DFT results

With MACE-MPA-0 (machine-learned potential), we obtain for GaAl4P5 (space group I-4m2) (on the lattice of GaAl4As5) a Voigt–Reuss–Hill shear modulus of 41.31 GPa, a Hill Young's modulus EH of 99.10 GPa, a C11 of 115.9 GPa, a C12 of 14.99 GPa, a C13 of 34.21 GPa and a C33 of 95.82 GPa. Calculations on TaWIr6 (space group P-6m2) with MACE-MPA-0 (machine-learned potential) yield a Voigt–Reuss–Hill shear modulus of 196.1 GPa, a Hill Young's modulus EH of 504.9 GPa, a C11 of 701.6 GPa, a C12 of 254.6 GPa, a C13 of 249.3 GPa and a C33 of 655.6 GPa. With SevenNet-0 (machine-learned potential), we obtain for the copper thallium aluminum selenide Cu2TlAlSe4 (space group I-42m, tetragonal) a Voigt–Reuss–Hill shear modulus of 14.61 GPa, a Hill Young's modulus EH of 40.11 GPa, a C11 of 63.99 GPa, a C12 of 47.93 GPa, a C13 of 46.22 GPa and a C33 of 62.60 GPa. Calculations on MgGeS2 (space group P4/mmm) with PBEsol yield a Voigt–Reuss–Hill shear modulus of 49.66 GPa, a Hill Young's modulus EH of 122.1 GPa, a C11 of 140.7 GPa, a C12 of 61.29 GPa, a C13 of 23.91 GPa and a C33 of 176.5 GPa. With EAM (force field), we obtain for Pd5Pt intermetallic (space group P-62m, hexagonal) a Voigt–Reuss–Hill shear modulus of 56.30 GPa, a Hill Young's modulus EH of 153.8 GPa, a C11 of 293.4 GPa, a C12 of 170.2 GPa, a C13 of 127.0 GPa and a C33 of 294.8 GPa. Calculations on SrNiSeO6 (space group P312, trigonal) with MACE-MPA-0+D3(BJ) (machine-learned potential) yield a Voigt–Reuss–Hill shear modulus of 47.48 GPa, a Hill Young's modulus EH of 124.7 GPa, a C11 of 227.3 GPa, a C12 of 100.1 GPa, a C13 of 60.44 GPa and a C33 of 145.8 GPa. Calculations on the cobalt titanium rhodium selenide CoTiRhSe4 (space group Cm, monoclinic) with PET-OMat-S (machine-learned potential) yield a Voigt–Reuss–Hill shear modulus of 33.85 GPa, a Hill Young's modulus EH of 86.00 GPa, an isotropic Poisson ratio (VRH) of 0.270, a polycrystalline longitudinal elastic wave velocity vl of 3.945 km/s, a vt (polycrystal) of 2.213 km/s and a θD^el of 279.6 K. Calculations on the lead oxide PbO (space group Pnma, orthorhombic) with rev-vdW-DF2 (remark: doubtful: the cell is unstable against strain in DFT) yield a Voigt–Reuss–Hill shear modulus of 8.13 GPa, a Hill Young's modulus EH of 21.99 GPa and an isotropic Poisson ratio (VRH) of 0.353. Calculations on the cesium lanthanum cadmium sulfide CsLaCdS3 (space group Cmcm, orthorhombic) with PET-MAD-S 1.6+D3(BJ) (machine-learned potential) yield a Voigt–Reuss–Hill shear modulus of 15.40 GPa, a Hill Young's modulus EH of 38.52 GPa, an isotropic Poisson ratio (VRH) of 0.250, a polycrystalline longitudinal elastic wave velocity vl of 3.256 km/s, a vt (polycrystal) of 1.879 km/s and a θD^el of 198.8 K. Calculations on WCrSi3C5 (space group P3m1, trigonal) with PET-OMat-S (machine-learned potential) yield a Voigt–Reuss–Hill shear modulus of 101.2 GPa, a Hill Young's modulus EH of 257.4 GPa, a C11 of 342.3 GPa, a C12 of 107.5 GPa, a C13 of 90.87 GPa and a C33 of 429.2 GPa. Calculations on the strontium cobalt hydride Sr2CoH5 (space group I4mm, tetragonal) (on the lattice of Sr2IrH5) with PBEsol yield a Voigt–Reuss–Hill shear modulus of 25.70 GPa, a Hill Young's modulus EH of 61.10 GPa, a C11 of 64.46 GPa, a C12 of 26.04 GPa and a C13 of 8.71 GPa. With PET-OMat-S (machine-learned potential), we obtain for MoWIr4In2 (space group P4/mmm) a Voigt–Reuss–Hill shear modulus of 88.28 GPa, a Hill Young's modulus EH of 234.5 GPa, a C11 of 346.0 GPa, a C12 of 188.0 GPa, a C13 of 167.0 GPa and a C33 of 317.0 GPa. With rVV10, we obtain for C4H8N3O4As (space group P1) a Voigt–Reuss–Hill shear modulus of 5.89 GPa, a Hill Young's modulus EH of 16.15 GPa and an isotropic Poisson ratio (VRH) of 0.371. Calculations on the scandium yttrium nitride Sc3YN2 (space group P6_3/mmc, hexagonal) with PET-OMat-S (machine-learned potential) yield a Voigt–Reuss–Hill shear modulus of 42.30 GPa, a Hill Young's modulus EH of 109.5 GPa, a C11 of 208.8 GPa, a C12 of 72.16 GPa, a C13 of 16.67 GPa and a C33 of 182.3 GPa. With SevenNet-0 (machine-learned potential), we obtain for IrSbP (space group P2_1/c, monoclinic) a Voigt–Reuss–Hill shear modulus of 27.41 GPa, a Hill Young's modulus EH of 76.45 GPa, an isotropic Poisson ratio (VRH) of 0.395, a polycrystalline longitudinal elastic wave velocity vl of 3.984 km/s, a vt (polycrystal) of 1.661 km/s and a θD^el of 208.8 K. With SevenNet-l3i5+D3(BJ) (machine-learned potential), we obtain for C2N2Se3 (space group Pnma, orthorhombic) a Voigt–Reuss–Hill shear modulus of 5.83 GPa, a Hill Young's modulus EH of 15.14 GPa and an isotropic Poisson ratio (VRH) of 0.299. Calculations on SrVAsO6 (space group P312, trigonal) with PET-MAD-S 1.6 (machine-learned potential) yield a Voigt–Reuss–Hill shear modulus of 49.69 GPa, a Hill Young's modulus EH of 130.7 GPa, a C11 of 257.2 GPa, a C12 of 126.1 GPa, a C13 of 61.15 GPa and a C33 of 134.9 GPa. With PET-MAD-S 1.6 (machine-learned potential), we obtain for CuAu3Ag2In4Sn2 (space group Amm2, orthorhombic) a Voigt–Reuss–Hill shear modulus of 16.21 GPa, a Hill Young's modulus EH of 45.24 GPa, an ω_max(Γ) of the simulation cell of 171.3 cm⁻¹, a ΔE relative to the Fmm2 configuration of 1.290 meV/atom, an isotropic Poisson ratio (VRH) of 0.395 and a polycrystalline longitudinal elastic wave velocity vl of 3.101 km/s. Calculations on MgCdMn2Te4 (space group R3m) with MACE-MPA-0 (machine-learned potential) (remark: not the ground state) yield a Voigt–Reuss–Hill shear modulus of 12.90 GPa, a Hill Young's modulus EH of 34.81 GPa, a C11 of 61.10 GPa, a C12 of 30.86 GPa, a C13 of 25.33 GPa and a C33 of 62.08 GPa. With r²SCAN, we obtain for the cesium mercury indium chloride CsHgInCl6 (space group P312, trigonal) a Voigt–Reuss–Hill shear modulus of 5.10 GPa, a Hill Young's modulus EH of 13.86 GPa, a C11 of 29.35 GPa, a C12 of 17.64 GPa and a C13 of 11.50 GPa. With vdW-DF3-opt2, we obtain for SrAuAs (space group P63/mmc) (on the lattice of SrAuP) a Voigt–Reuss–Hill shear modulus of 42.45 GPa, a Hill Young's modulus EH of 109.5 GPa, a C11 of 196.2 GPa, a C12 of 101.8 GPa, a C13 of 42.13 GPa and a C33 of 95.66 GPa. With PET-OMat-S (machine-learned potential), we obtain for Ti3NiRh2 intermetallic (space group P4/mmm, tetragonal) a Voigt–Reuss–Hill shear modulus of 44.17 GPa, a Hill Young's modulus EH of 122.2 GPa, a C11 of 234.8 GPa, a C12 of 132.6 GPa, a C13 of 156.2 GPa and a C33 of 209.1 GPa. Calculations on the iron iridium silicide FeIr4Si2 (space group R-3m, rhombohedral) with PET-OMat-S (machine-learned potential) yield a Voigt–Reuss–Hill shear modulus of 91.81 GPa, a Hill Young's modulus EH of 243.6 GPa, a C11 of 358.9 GPa, a C12 of 172.8 GPa, a C13 of 186.2 GPa and a C33 of 302.4 GPa. Calculations on La2Mn2CGa2 (space group C2/m, monoclinic) with PET-OMat-S (machine-learned potential) yield a Voigt–Reuss–Hill shear modulus of 26.10 GPa, a Hill Young's modulus EH of 68.03 GPa, an isotropic Poisson ratio (VRH) of 0.304, a polycrystalline longitudinal elastic wave velocity vl of 3.741 km/s, a vt (polycrystal) of 1.987 km/s and a θD^el of 246.2 K.